Calculated properties

## Mn4Pd3Pt (No. 123)
HISS results
remark: not the ground state
average volume per atom: 15.6 Å3/atom

## Nb2MoRu9 (No. 164)
r2SCAN meta-GGA results
average volume per atom: 14.3 Å3/atom